DFT results

rev-vdW-DF2 gives the decomposition of surface-bound SiHCl3 to surface-bound SiHCl2 and Cl on Si-terminated IrSi(011) (b < a < c) bearing an Ir precoverage of 19.1 per nm² (1.57 nm² cell) (remark: the surface itself rearranges; the saddle is mainly another motion than the bond's breaking) a chlorine-silicon distance in the activated complex (bond being broken) of 2.06 Å, an imaginary frequency of the transition state (magnitude, rigid slab) of 89 cm-1, a net charge on the adsorbate at the saddle point (Bader partitioning) of 0.08 e and a zero-point energy correction to the forward activation energy of 0.00 eV.